Calculated properties

Task: estimate the optB88-vdW on rev-vdW-DF2 geometries result for an ordered monolayer of the phosphonic acid C6H2F5O3P (R-PO(OH)2 → RPO3H* + H*, R = pentafluorophenyl, H* on a surface anion) on clean α-Al2O3(0001) surface (2.04 molecules/nm², 2 per cell) (remark: not checked against measurements; protons moved, so the layer isn't quite the equation's product; includes a rearrangement of the surface).
Answer: reaction energy per molecule (from the uncoated surface and the gas, negative if favourable) -4.76 eV

Q: What does PBEsol give for the band of the bend of CH bonded to two C and Ru (mixed with the wag of CH2 bonded to two C; the 2nd highest in wavenumber of 7 such; one mode per cell) at the reacting site after the step Ru(chd)(CO)3 → Ru(chd)(CO)2* + CO (chd = 1,3-cyclohexadiene) on β-Si3N4(0001) with NH2 and NH coverages of 6.0 and 6.0 nm⁻² (cell area 1.5 nm²) (remark: not checked against measurements; the product may have lower forms)?
A: The infrared intensity (per cell, field normal to the surface) is 0.0 km/mol.

Task: estimate the LAK ΔSCF on r2SCAN geometries result for a Zn atom (with a share of the trapped electrons; neighbours O at 1.93 and 2.05 Å; nearest metal Zn at 2.58 Å; 1.93 Å from the defect) at an O vacancy holding one H (charge -1; as H on metal; the missing O was bonded to 2 In and 2 Zn; nearest metals Zn at 1.9 Å, In at 1.9 Å, Zn at 2.1 Å, In at 2.4 Å and Zn at 2.7 Å) in amorphous In-Zn oxide (In:Zn = 1:3) (remark: not checked against measurements; a learned potential made the glass; it may ionize in a larger cell; metals trap two of the electrons, and in HSE06 such forms are almost never as stable as charge +1; without the cell's charged background, about 0.2 eV higher per unit of positive charge).
Answer: core-level Zn 2p binding-energy shift (relative to its element's mean in the defect-free film) 0.20 eV

Task: estimate the r2SCAN-D4/SMD//B3LYP-D4 result for the aqueous cleavage of the Si-O bond of Si(OSiH3)2(O⁻)-OSiH3 (a cluster model of SiO2 in an alkali) by F⁻ (3 extra explicit H2O, [etchant] = 1 M, associative pathway) (remark: this method missed its lab check; the change with temperature is unreliable; a structure keeps a stray imaginary mode; continuum solvation is poor at so high a charge).
Answer: log10 of the Eyring rate per bond in s⁻¹ (80 °C, 1 mol/L of etchant) 1.0

Task: estimate the HSE06 on r2SCAN geometries result for an O atom (bonded to 2 In and 2 Ga at 1.91 to 2.43 Å) in non-crystalline In-Ga oxide of metal composition In:Ga = 1:5 (quenched structure 8, no defects) (remark: such values missed their lab check; a learned potential made the glass).
Answer: quadrupole coupling C_Q of ¹⁷O -3.09 MHz

Q: What does HISS give for an O vacancy with added H near the interface of Al2O3 on GaAs(001) terminated by Ga (0.1 Å into the amorphous Al2O3 from interface 1, the upper cation-terminated (001) face of GaAs against Al2O3) (remark: one site in one model; one charge is only metastable; the same calculation in HSE06 missed its lab check)?
A: The transition level above valence band of GaAs (+1/0) is 1.66 eV.

Task: estimate the RPBE on r2SCAN geometries result for vacancy-mediated Ta diffusion in TiSi2 (titanium disilicide) (Cmcm) (on the Ti site, paired with a V_Ti, axes a < c < b) (remark: not checked against measurements; an upper bound; activation energies built on it missed their lab check).
Answer: migration barrier (along [100]) 5.11 eV, upper bound on the migration barrier (within the (010) plane) 5.46 eV, upper bound on the migration barrier (in all three dimensions) 6.80 eV and top of the highest hop in which the guest moves (above the lowest guest-vacancy pair) 4.17 eV

Q: What does r²SCAN give for AlP (space group F-43m) doped with 3.8×10²⁰ cm⁻³ S occupying 1.56% of the P sublattice (periodically repeated neutral dopants, lattice constants fixed at the undoped r2SCAN values, no SOC) (remark: not checked against measurements)?
A: The shift on doping of the lowest level into which the conduction band edge splits is -0.078 eV, the spectral weight of the lowest level into which the conduction band edge splits is 32 %, the shift on doping of the second-lowest level into which the conduction band edge splits is -0.004 eV and the spectral weight of the second-lowest level into which the conduction band edge splits is 67 %.

Q: What does r²SCAN give for an Ir interstitial defect in Ti2N (dititanium nitride) (P42/mnm) (remark: not checked against measurements; a lower, disordered structure isn't counted)?
A: The solution energy (against bulk Ir) is 3.90 eV.

Task: estimate the r²SCAN result for P replacing N paired with a Ga-site vacancy in hexagonal gallium nitride (charge -3, Cs symmetry, atom: the defect's P, with 3 Ga as neighbours).
Answer: on-site force constant (stiffest axis, with all other atoms held) 17.9 eV/Å², on-site force constant (middle axis, with all other atoms held) 17.0 eV/Å² and on-site force constant (softest axis, with all other atoms held) 12.1 eV/Å²

Q: What does r²SCAN give for an O atom (bonded to 2 In and 2 Ga; 2.29 Å from the defect) at an O vacancy (charge +2; the missing O was bonded to 1 In and 2 Ga; nearest metals Ga at 2.1 Å, In at 2.2 Å, Ga at 2.6 Å, Ga at 2.8 Å and In at 3.6 Å) in non-crystalline In-Ga oxide of metal composition In:Ga = 2:1 (remark: not checked against measurements; a learned potential made the glass; includes a lasting rearrangement of the glass; without the cell's charged background, about 0.2 eV higher per unit of positive charge; with the core hole its sign may differ)?
A: The initial-state O 1s binding-energy shift (relative to its element's mean in the defect-free film) is 0.50 eV and the initial-state O 1s binding-energy shift (relative to the same atom without the defect) is 0.57 eV.

Task: estimate the PBE0-D3(BJ)//ωB97X-D3(BJ) result for the product complex of the gas-phase ligand exchange Ir(acac)(cod) + SiH3N(CH3)2 → Ir(N(CH3)2)(cod) + SiH3OC(CH3)(CHC(CH3)(O)) (singlet; acac: acetylacetonate, cod: 1,5-cyclooctadiene) (remark: not checked against measurements).
Answer: enthalpy at 298 K relative to the separated reactants -52.3 kJ/mol

Q: What does a mean-field microkinetic model on optB88-vdW//rev-vdW-DF2 (worse than guessing on published processes) give for thermal ALD of TiAl on Al-terminated γ-TiAl(110) from Ti(N(CH3)2)2Cl2, then Al(CH3)3, then H2 (doses: 10 Pa for 2 s then 100 Pa for 10 s then 100 Pa for 10 s, with 5 s purges) (remark: this model missed its lab check; growth from the precursor alone may be false; the model has no sink for the precursor's carbon, so any that stays limits growth; saturation is unsure, as dense layers rebuild the surface; no growth of TiAl, with solid TiC favoured; that may be false, as this functional puts deposition too far uphill)?
A: The net Al growth per cycle (200 °C) is 0.00 atoms/nm² and the net Ti growth per cycle (200 °C) is 0.00 atoms/nm².

Q: What does HSE06 give for a regular Ga–O bond near the SiO2/GaN interface on the polar faces (0.0 Å into the GaN from interface 1, the Ga face, (0001), of GaN against SiO2, total charge 0, reaction: Ga-O + H2O → Ga-OH + H-O) (remark: one path at one site in one model; the end is hardly a minimum; not checked against measurements)?
A: The energy of the final state relative to the neutral site alone and H2O in the gas is -1.13 eV.

Task: estimate the B3LYP-D4/C-PCM result for the third TS of the aqueous MoO2(OH)-OMoO2OH + H2SO4 reaction (Mo-O bond-breaking pathway, cluster model of MoO3) (3 further explicit waters, etchant at 1 mol/L, its parts already together, a path on which the metal first binds the new group; at this point: Mo-O breaks).
Answer: Mo-O distance (bond to the leaving group) 2.930 Å and magnitude of the imaginary frequency 35 cm-1

Q: What does r²SCAN give for an O atom (bonded to 1 Ga and 3 Zn; 3.36 Å from the defect) at interstitial H (charge +1; as a hydroxyl; nearest metals Zn at 2.5 Å, Ga at 2.5 Å, Zn at 2.5 Å, Zn at 2.6 Å and Zn at 2.7 Å) in non-crystalline Ga-Zn oxide of metal composition Ga:Zn = 1:5 (remark: not checked against measurements; a learned potential made the glass; without the cell's charged background, about 0.2 eV higher per unit of positive charge; with the core hole its sign may differ)?
A: The initial-state O 1s binding-energy shift (relative to its element's mean in the defect-free film) is 0.27 eV and the initial-state O 1s binding-energy shift (relative to the same atom without the defect) is 0.05 eV.

Task: estimate the r2SCAN+rVV10//rev-vdW-DF2 result for the cleavage of cyclo[CH(CH3)CH2CH2CH2CH2]* to cyclo[C(CH3)CH2CH2CH2CH2]* + H* on HfSi(210), Si termination, with axis lengths b < c < a (remark: not checked against measurements).
Answer: reaction energy (each species adsorbed separately) 0.53 eV

Task: estimate the PBEsol result for the band of the symmetric C-H stretch of CH2 bonded to C and Ir (one mode per cell) at the reacting site after the step Pt(MeCp)Me3 → C9H15Pt* + H* (Pt(MeCp)Me3 dissociates at a C-H bond of the ring's methyl) on Ir(111), with a quarter layer of O in fcc hollows (2×2) (cell area 1.0 nm²) (remark: the product may have lower forms).
Answer: mean length of the stretching bonds 1.102 Å

Task: estimate the HSE06-D3(BJ)//r2SCAN+rVV10 result for the reaction H2O → OH* + H* (dissociative adsorption) on uncovered monoclinic WO3(001) (1.08 nm² surface cell) (remark: r2SCAN+rVV10 missed its lab check on barriers).
Answer: activation barrier (from the adsorbed state) 1.25 eV, transition-state energy (relative to the separated reactants) 0.24 eV, reverse barrier -0.09 eV and overall barrier (largest rise from any state to a later one) 1.33 eV

Q: What does HSE06 ΔSCF on r2SCAN+rVV10 geometries give for an F atom (in C4F5; bonded to C; F-C 1.30 Å; one of 2 alike) of reacted hexafluorobutadiene (split into C4F5 (on Hf and O) and F (on Hf)) on HfO2(-111) (monoclinic, clean surface) (adsorbate coverage of 0.76 per nm²) (remark: not checked against measurements; other products may be lower)?
A: The core-level F 1s binding-energy shift (relative to F bonded to C in gaseous C4F6, F-C 1.31 Å) is -1.15 eV.

Task: estimate the PBEsol on r2SCAN+rVV10 geometries result for a (110) slab in vacuum with 4 cation layers cleaved from bulk α-PbO2-type TiO2 (space group Pbcn) (indexed with a = 4.5 Å, b = 5.5 Å, c = 4.9 Å, coverage of 3 H2O per 35 Å² on each surface) (remark: not checked against measurements; some molecules are loosely bound and turn easily; sensitive to the arrangement of H).
Answer: magnitude of the difference between its faces' vacuum levels 0.40 eV

Q: What does r²SCAN give for Na migration by the vacancy mechanism in NbAl3 (I4/mmm) (on Al's site, paired with a vacancy of Al)?
A: The Bader charge of Na (at the transition state) is 0.71 e, the magnetic moment of Na (at the transition state) is 0 μB, the relaxation volume (at the transition state) is 7.2 Å³, the shortest Na-Al distance (at the transition state) is 2.73 Å and the shortest Na-Nb distance (at the transition state) is 2.89 Å.

Task: estimate the binary-encounter-Bethe (BEB) theory on G0W0 levels//ωB97X-D3(BJ) result for gaseous ZrOF2 (name: difluorooxozirconium) (remark: not checked against measurements).
Answer: total electron-impact ionization cross section at 100 eV 8.35 Å², total electron-impact ionization cross section at 200 eV 7.38 Å², total electron-impact ionization cross section at 500 eV 4.73 Å² and total electron-impact ionization cross section at 1000 eV 2.97 Å²

Task: estimate the LAK on r2SCAN geometries result for ZnSe (F-43m) with Cl on 6.25% of the Se sites (1.4×10²¹ cm⁻³) (periodic array of neutral dopants, at the undoped r2SCAN lattice, no spin-orbit coupling) (remark: the same calculation in HSE06 missed its lab check; the sampled k-points may miss some valleys).
Answer: Fermi level above the valence band edge 3.476 eV, rise of the absorption edge 1.299 eV, optical effective mass of the electrons 0.425 m_e and unscreened plasma energy 2.11 eV